Simulation summary

Within r²SCAN, Zr3N4 (R-3m) (-1.6% biaxial strain in the (0001) plane) (remark: without LO-TO splitting) is found to have a highest zone-center phonon of 709 cm-1. tetragonal Pt₂AuCu (No. 99) was studied in r²SCAN, where its lattice constant a equals 2.781 Å, its lattice constant c equals 7.693 Å, its density equals 18.16 g/cm³ and its mean distance to the nearest neighbour equals 2.681 Å. Within LDA, Sc2SbSe (P4/mmm) is found to have a density of states within about 0.2 eV of the Fermi level of 0.446 states/eV per atom and a mean Fermi velocity of 5.537 10⁵ m/s. cubic ScPdCuSn (No. 216) was studied in BLYP, where its volume equals 18.3 Å³/atom. Within HSE06, Pd3Si (Pm-3m) is found to have an elastic constant C44 of 84.72 GPa, a Poisson's ratio (Hill average) of 0.339, a longitudinal speed of sound in a polycrystal of 5.302 km/s, a transverse speed of sound in a polycrystal of 2.615 km/s and an elastic Debye temperature of 361.8 K. Within PBEsol, tetragonal Mg₂GeTe₄ (No. 121) is found to have a lowest optical phonon at the zone centre (negative if imaginary) of 43.06 cm⁻¹. Cu3Au-type NbIr₃ (+3% uniaxial strain along [110], other dimensions held) was studied in r²SCAN (remark: without LO-TO splitting), where its highest zone-center phonon equals 170 cm-1. Mg4PdSn (I422) (on the lattice of Mg4PdAl) was studied in HSE06 (remark: without LO-TO splitting), where its highest zone-center phonon equals 288 cm-1. cubic Pb₂AlNbO₆ (No. 225) was studied in LAK, where its volume equals 12.5 Å³/atom. Within PBEsol, orthorhombic La₄Au₃Ge (No. 25) is found to have a lattice constant a of 4.132 Å, a lattice constant b of 4.576 Å, a lattice constant c of 11.26 Å, a density of 9.508 g/cm³, a mean distance to the nearest neighbour of 3.041 Å and a mean distance from Au to its 9 nearest neighbours of 3.129 Å. Within PBEsol, PbSn2ZnS4 (Cm) is found to have a volume of 24.0 Å³/atom. Within GFN1-xTB (tight binding), rhombohedral In₂Ga₃As₄Sb (No. 160) (+1% biaxial strain in the (0001) plane) is found to have a volume of 26.3 Å³/atom. Within AM05, tetragonal LiCd₂GaTe₄ (No. 121) (at 1.5 GPa) is found to have a theoretical band gap of 1.43 eV. monoclinic Co₂AgAl₂ (No. 8) was studied in PBEsol, where its magnetic moment equals 0.32 μB/atom. ScAlN2 (I41/amd) (at 4 GPa) was studied in PBEsol, where its lattice constant a equals 4.327 Å, its lattice constant c equals 8.319 Å, its density equals 4.263 g/cm³, its mean distance to the nearest neighbour equals 2.028 Å, its shortest distance from Al to its first shell of neighbours equals 1.982 Å and its longest distance from Al to its first shell of neighbours equals 2.165 Å. w-AlN (+3.38% shear strain between [0001] and [11-20]) was studied in HSE06, where its theoretical band gap equals 5.56 eV. In experiments on unstrained AlN (P63mc), the band gap is 6.1 eV (direct). monoclinic NaGaAs (No. 12) (-1% biaxial strain in the (001) plane) was studied in r²SCAN, where its lowest optical phonon at the zone centre (negative if imaginary) equals 83.18 cm⁻¹. Within optPBE-vdW, In6NP2As3 (P3m1) is found to have a theoretical band gap of 0.00 eV. ScInS2 (P63/mmc) was studied in r²SCAN, where its electron effective mass equals 0.41 m_e. trigonal SrAlZn₂Si₂ (No. 164) was studied in r²SCAN, where its resistivity times mean free path, ρλ (along c) equals 39.55 10⁻¹⁶ Ω m². tetragonal Na₂CsNbO₄ (No. 121) was studied in PBEsol, where its shear modulus (Hill average) equals 18.29 GPa, its Young's modulus (Hill average) equals 47.68 GPa, its elastic constant C11 equals 82.82 GPa, its elastic constant C12 equals 30.57 GPa and its elastic constant C13 equals 25.13 GPa. tetragonal TiVNb₆ (No. 123) was studied in r²SCAN, where its density equals 7.860 g/cm³, its mean distance to the nearest neighbour equals 2.808 Å, its lattice constant a equals 4.597 Å, its lattice constant c equals 6.561 Å and its mean distance from the Nb site to its 8 nearest neighbours equals 2.824 Å. Within PET-OMAD-S (machine-learned potential), orthorhombic Pd₄Al₃ (No. 71) is found to have a formation energy of -0.74 eV/atom. BaPbW2O8 (I-4m2) was studied in PBEsol, where its bulk modulus equals 62 GPa.